Simulation summary

r2SCAN+rVV10 gives wurtzite AlN with Li on 12.5% of the cation sites and V on 12.5% of the cation sites (stress-free, one quasi-random Al36Li6V6N48 cell) a CN_eff(Al) of 3.9, a d_mean(Al), bond length of 1.881 angstrom, a CN_eff(V) of 3.8, a d_mean(V), bond length of 1.836 angstrom, a CN_eff(Li) of 3.7 and a d_mean(Li), bond length of 2.021 angstrom.
r2SCAN+rVV10 gives polar orthorhombic (Pca21) Hf0.5Zr0.5O2 with Al on 12.5% of the cation sites and W on 6.25% of the cation sites (stress-free, one quasi-random Hf13Zr13Al4W2O64 cell) a CN_eff(Al) of 5.1, a d_mean(Al), bond length of 1.928 angstrom, a CN_eff(Hf) of 6.3, a d_mean(Hf), bond length of 2.109 angstrom, a CN_eff(Zr) of 6.4 and a d_mean(Zr), bond length of 2.130 angstrom.
r2SCAN+rVV10 predicts that rock-salt AlN doped with 16.7 at.% Lu (cation basis) (zero stress, one Al40Lu8N48 special quasirandom structure (SQS)) has a CN_eff(Al) of 5.8, a d_mean(Al), bond length of 2.055 angstrom, a CN_eff(Lu) of 5.9, a d_mean(Lu), bond length of 2.210 angstrom, a CN_eff(N) of 5.7 and a d_mean(N), bond length of 2.074 angstrom.
r2SCAN+rVV10 gives layered hexagonal Al0.75Sc0.25N alloyed with Ga (16.7% of the cation sublattice), flat layers imposed (+3% biaxial strain relative to the wurtzite phase's (0001) plane, one Al28Sc12Ga8N48 SQS cell) a CN_eff(Al) of 4.0, a d_mean(Al), bond length of 1.921 angstrom, a CN_eff(Ga) of 3.9, a d_mean(Ga), bond length of 1.949 angstrom, a CN_eff(Sc) of 4.7 and a d_mean(Sc), bond length of 2.083 angstrom.
r2SCAN+rVV10 gives zinc-blende Al0.75Sc0.25N doped with 12.5% Mg on the cation sublattice and compensated by 4.17% vacancies on the N sublattice (zero stress, one Al30Sc12Mg6N46 special quasirandom structure (SQS)) a CN_eff(Al) of 3.9, a d_mean(Al), bond length of 1.901 angstrom, a CN_eff(Sc) of 3.9, a d_mean(Sc), bond length of 2.069 angstrom, a CN_eff(Mg) of 3.3 and a d_mean(Mg), bond length of 2.023 angstrom.
r2SCAN+rVV10 gives rutile TiO2 with 1 Ti replaced by Al and 1 O by Cl in a supercell of 16 formula units (lowest-energy arrangement identified, zero stress, space group Cm (No. 8)) (remark: not checked against measurements; the rutile cell can't hold a distortion that may lower it) a CN_eff(Al) of 5.9, a greatest distance of any Al atom from its ideal site of 0.07 angstrom, a greatest distance of any O atom from its ideal site of 0.18 angstrom and a greatest distance of any Cl atom from its ideal site of 0.08 angstrom.
r2SCAN+rVV10 gives wurtzite-type Al0.67Sc0.33N with lanthanum substituted on 2.08% of the cation sites (zero stress, one Al31Sc16LaN48 special quasirandom structure (SQS)) a CN_eff(Al) of 4.0, a d_mean(Al), bond length of 1.912 angstrom, a CN_eff(Sc) of 4.0, a d_mean(Sc), bond length of 2.079 angstrom, a CN_eff(La) of 3.8 and a d_mean(La), bond length of 2.311 angstrom.
r2SCAN+rVV10 predicts that antipolar orthorhombic Hf0.5Zr0.5O2 (space group Pbca) in which aluminum and cerium substitute for 6.25% and 3.12% of the cations, respectively, and 1.56% of the oxygen sites are left empty to compensate (zero stress, one Zr15Hf14Al2CeO63 special quasirandom structure (SQS)) has a CN_eff(Al) of 5.7, a d_mean(Al), bond length of 1.973 angstrom, a CN_eff(Hf) of 6.7, a d_mean(Hf), bond length of 2.125 angstrom, a CN_eff(Zr) of 6.7 and a d_mean(Zr), bond length of 2.142 angstrom.